The complex formed by a substitutional Ge impurity at the La site and a substitutional Al impurity at the La site in hexagonal La$_2$O$_3$ [P$\bar{3}$m1, no. 164] (charge -3, at a 4-fold site of O, C1 symmetry, local vibrational mode: the 2nd highest of 4, mainly a stretch of O-Al) was studied in PBEsol at r²SCAN's lattice (remark: its lab check passed, but had no case like this), where its harmonic wavenumber equals 654 cm-1.

Within r²SCAN+rVV10, the band of the Si-F stretch of F bonded to Si (4 modes per cell) on amorphous SiO2 with 4.1 F per nm² (1.5 nm² cell) (remark: such values missed their lab check in r2SCAN+rVV10; one small patch, and a learned potential made the glass) is found to have an intensity-weighted mean harmonic frequency of 961 cm-1.

A loss peak (mostly the scissor of NH2 bonded to Si) in the infrared difference spectrum (after less before, reacting groups only, field normal to the surface, 20 cm-1 line width) of the step N-H* + SiHCl3 → N-SiHCl2* + HCl on β-Si$_3$N$_4$(0001) with 6.0 NH$_2$/nm² and 6.0 NH/nm² (cell area 1.5 nm²) was studied in r²SCAN+rVV10 (remark: such values missed their lab check in r2SCAN+rVV10; the product may have lower forms), where its harmonic wavenumber equals 1528 cm-1.

Within r²SCAN+rVV10, the band of the twist of CH2 bonded to O and Ru (mixed with the rock of CH2 bonded to O and Ru; one mode per cell) at the reacting site after the step OMe* → H2C=O* + H* (earlier: OMe is adsorbed alone) on bare Ru(0001) (1.0 nm² cell) (remark: such values missed their lab check in r2SCAN+rVV10; the product may have lower forms) is found to have a harmonic wavenumber of 1172 cm-1 and a harmonic wavenumber with deuterium substituted for hydrogen of 894 cm-1.

The complex formed by interstitial O and a substitutional La impurity at the Al site in α-Al$_2$O$_3$ [R$\bar{3}$c, no. 167] (charge 0, C1 symmetry, local vibrational mode: the highest of 2, mainly a stretch of O-O) was studied in RPBE at r²SCAN's lattice (remark: its lab check passed, but had no case like this), where its harmonic wavenumber equals 1037 cm-1.

Within r²SCAN, the complex formed by a H interstitial defect and a substitutional Cl impurity at the Se site in 2H-Se$_2$W [P6$_3$/mmc, no. 194] (2H polytype, at the measured lattice, charge 0, Cs symmetry, local vibrational mode: the highest of 3, mainly a stretch of W-H) is found to have a harmonic wavenumber of 2369 cm-1 and a harmonic vibrational frequency of the deuterated defect (H → D) of 1680 cm-1.

The band of the Hf-N stretch of N bonded to two C and Hf (mixed with the rock of CH3 bonded to N; symmetric N-C stretch of CH3 bonded to N; 2 modes per cell) at the reacting site after the step S-H* + Hf(NMe2)4 → S-Hf(NMe2)3* + HNMe2 on Ge(100)-2×1 saturated with one SH and one H per dimer (SH groups aligned on one side of the row) (cell area 1.3 nm²) was studied in rev-vdW-DF2 (remark: the product may have lower forms), where its intensity-weighted mean harmonic frequency equals 529 cm-1.

The band of the Hf-Cl stretch of Cl bonded to Hf (mixed with the motion of the slab's own bonds; the lower in wavenumber of 2 such; 2 modes per cell) at the reacting site before the step HfCl3* → HfCl2* + Cl* (earlier: HfCl4 dissociates at its bond to Cl) on clean silicon (100) surface with p(2×2) dimer buckling (cell area 1.2 nm²) was studied in rev-vdW-DF2 (remark: less sure, as it couples to atoms that were held), where its intensity-weighted mean harmonic frequency equals 327 cm-1.